First-principles data

Task: estimate the PBEsol result for Sc₃Y₂N₅ in I4/mmm, no. 139.
Answer: formation energy -1.94 eV per atom

Q: What does PET-MAD-S 1.6 (machine-learned potential) give for ordered Sc₀.₄In₀.₂Al₀.₄N in R3̄m, no. 166?
A: The formation energy is -1.39 eV per atom.

Q: What does RPBE give for Bi₂MnFeO₆ in R3, no. 146 (remark: doubtful: it includes the strain energy of another functional's geometry)?
A: The formation energy is -0.95 eV per atom.

Task: estimate the PBEsol result for Ta₆VSiC₄ in P6̄m2, no. 187.
Answer: formation energy -0.49 eV per atom

Q: What does PBEsol give for AgNaSe in Pnma (remark: doubtful: it includes the strain energy of another functional's geometry)?
A: The formation energy is -0.58 eV per atom.

Q: What does MACE-MPA-0 (machine-learned potential) give for Au₅Pd in R32, no. 155?
A: The formation energy is -0.04 eV per atom.

Task: estimate the PET-OMat-S (machine-learned potential) result for ZrMoN2 in R-3m.
Answer: formation energy -1.00 eV per atom

Q: What does PET-OMat-S (machine-learned potential) give for GaSi3 in Fm-3m?
A: The formation energy is 0.49 eV per atom.

Q: What does SevenNet-l3i5 (machine-learned potential) give for Ag₂PbO₂ in C2/c, no. 15?
A: The formation energy is -0.54 eV per atom.

Q: What does PBE give for Rb₂PbSnBr₆ in P4/mmm, no. 123?
A: The formation energy is -1.30 eV per atom.

Task: estimate the PBEsol result for BeCl2 in P3121.
Answer: formation energy -1.44 eV per atom
Measurements on BeCl2 (phase not stated) find a formation enthalpy of -496 kJ/mol (298 K).

Q: What does MS2 give for CdTe (remark: doubtful: it includes the strain energy of another functional's geometry)?
A: The formation energy is -0.40 eV per atom.
When CdTe (F-43m) is measured, the formation enthalpy is -22.1 kcal/mol (zincblende).

Task: estimate the PBEsol result for ZnSiO₃ in Imm2, no. 44 (initially of Imm2 symmetry).
Answer: formation energy -2.14 eV per atom
Experimentally, ZnSiO3 (phase not stated) has a formation enthalpy of -1260 kJ/mol, or -2.612 eV/atom (298 K).

Q: What does MACE-MPA-0+D3(BJ) (machine-learned potential) give for ScBi₂AlO₆ in P6̄m2, no. 187?
A: The formation energy is -2.35 eV per atom.

Q: What does SevenNet-0 (machine-learned potential) give for AuO2 in Fd-3m (remark: doubtful: it includes the strain energy of another functional's geometry)?
A: The formation energy is 0.22 eV per atom.

Task: estimate the LDA result for Al2InGaSe6 in R3.
Answer: formation energy -0.63 eV per atom

Q: What does PBEsol give for YTiO3 in R-3c?
A: The formation energy is -3.28 eV per atom.

Q: What does PBE+D3(BJ) give for CuScCl₂Br₂ in Cm, no. 8?
A: The formation energy is -1.47 eV per atom.

Q: What does PBE give for V₂HfCN₂ in P3m1, no. 156 (remark: doubtful: it includes the strain energy of another functional's geometry)?
A: The formation energy is -0.91 eV per atom.

Task: estimate the PBEsol result for VMoN₂ in P4/mmm, no. 123 (remark: doubtful: it includes the strain energy of another functional's geometry).
Answer: formation energy -0.65 eV per atom

Task: estimate the LDA result for ordered Ta₀.₅Nb₀.₅WSe₄ in Cmmm, no. 65.
Answer: formation energy -0.41 eV per atom

Task: estimate the PBE result for Sr₂BiTaO₆ in P4/mmm, no. 123 (remark: doubtful: it includes the strain energy of another functional's geometry).
Answer: formation energy -2.30 eV per atom

Task: estimate the PBE result for Na₆STeCl₂ in C2, no. 5.
Answer: formation energy -1.23 eV per atom

Q: What does PBE give for ordered AlP₀.₂₅As₀.₅Sb₀.₂₅ in Pm, no. 6?
A: The formation energy is -0.41 eV per atom.

Q: What does PBE+U give for BaGdBr₅ in C2/c, no. 15?
A: The formation energy is -2.38 eV per atom.

Task: estimate the MACE-MPA-0 (machine-learned potential) result for Na₂SO in P31m, no. 157.
Answer: formation energy -1.12 eV per atom

Task: estimate the PBE result for Ag₂HfWO₆ in C2, no. 5.
Answer: formation energy -1.92 eV per atom

Task: estimate the RPBE+D3 result for NaBaIn3P4 in P-43m.
Answer: formation energy -0.29 eV per atom

Task: estimate the PBE result for HfMn6Ge4Si2 in P6/mmm.
Answer: formation energy -0.34 eV per atom

Task: estimate the PBE result for ZrNb₂WN₄ in Cm, no. 8.
Answer: formation energy -0.91 eV per atom

Task: estimate the PBEsol result for PdCoOTe in R3m.
Answer: formation energy -0.17 eV per atom

Task: estimate the PET-OMAD-S+D3(BJ) (machine-learned potential) result for Mg₆S₂Se₃Te in P3m1, no. 156.
Answer: formation energy -1.19 eV per atom